Calculated properties

DFT-HSE06 predicts that trirutile MgBi2O6 has a calculated smallest direct gap of 1.211 eV. As measured, it has an optical gap of 1.61 eV (diffuse reflectance).
DFT-HSE06 gives B7NAs6 [R3] a calculated smallest direct gap of 3.253 eV.
DFT-HSE06 gives tetragonal Na2InGaTe4 [I-4, No. 82] (pressure: 8 GPa) a calculated smallest direct gap of 1.073 eV.
DFT-HSE06 gives monoclinic Rb2SrCd2S4 [C2/m, No. 12] ((001) plane strained biaxially by -2%) a calculated smallest direct gap of 2.889 eV.
r2SCAN0 predicts that rhombohedral Cd4Zn3S6Se [R3m, No. 160] (pressure: 4 GPa) has a calculated smallest direct gap of 2.831 eV.
DFT-HSE06 predicts that cubic N2H8AtCl [F-43m, No. 216] has a calculated smallest direct gap of 4.680 eV.
TASK gives SnSi3 [Pmmn] (-2.25% biaxial strain in the (010) plane, other dimensions held) a calculated smallest direct gap of 0.680 eV.
HISS+SOC gives trigonal Sn2GeSi5 [P3m1, No. 156] (+1.6% biaxial strain parallel to (0001), zero out-of-plane strain) (remark: doubtful) a calculated smallest direct gap of 0.287 eV.
DFT (LDA) gives trigonal InGa3P3As [P3m1, No. 156] a calculated smallest direct gap of 0.660 eV.
SCAN predicts that orthorhombic GaAl2PAs2 [Imm2, No. 44] has a calculated smallest direct gap of 2.057 eV.
DD-RSH-CAM predicts that CaMgAsI [R-3m] (on the lattice of CaMgSbI) has a calculated smallest direct gap of 3.430 eV.
DFT-r2SCAN gives monoclinic CsK2TlCl4 [P2/m, No. 10] ((001) plane strained biaxially by +1.6%) a calculated smallest direct gap of 4.588 eV.
GW (G0W0@r2SCAN) predicts that ScGe2GaSeS4 [Cm] (on the lattice of ScGe2SbSeS4) has a calculated smallest direct gap of 1.508 eV.
HSE03 predicts that cubic IrPS [P213, No. 198] (uniaxially strained by +3.6% along [001]) has a calculated smallest direct gap of 2.875 eV, an energy relative to the unstrained cell of 25.37 meV/atom and a uniaxial stress, positive in tension of 14.59 GPa.
B3PW91 predicts that orthorhombic Cs3Li2I5 [Imm2, No. 44] has a calculated smallest direct gap of 5.056 eV.
DFT-HSE06 predicts that Pb2HfZrO6 [P1] (at 6 GPa) has a calculated smallest direct gap of 3.756 eV.
DD-RSH-CAM predicts that SrLu2O4 [Fd-3m] (on the lattice of CaLu2O4) has a calculated smallest direct gap of 7.121 eV.
evGW0@r2SCAN gives cubic K2CdZnF6 [Fm-3m, No. 225] a calculated smallest direct gap of 7.539 eV.
HSEsol gives triclinic Cs2Bi2O5 [P1, No. 1] (uniaxially strained by -0.75% along [100]) a calculated smallest direct gap of 2.401 eV.
PBE0 gives tetragonal Cs2SiCl5Br [I4mm, No. 107] a calculated smallest direct gap of 4.856 eV.
TM predicts that monoclinic LaGaSeS [Pm, No. 6] has a calculated smallest direct gap of 1.283 eV.
r2SCAN+SOC predicts that monoclinic Rb2PdHg2Cl8 [C2/m, No. 12] has a calculated smallest direct gap of 1.957 eV.
rev-vdW-DF2 gives orthorhombic Rb2Pd3Se4 [Fmmm, No. 69] a calculated smallest direct gap of 0.755 eV.
M11 predicts that chalcopyrite AgInTe2 ((100) plane strained biaxially by -1.6%) has a calculated smallest direct gap of 5.059 eV. Experimentally, unstrained AgInTe2 (I-42d) has a smallest direct gap of 1.12 eV (300 K, absorption).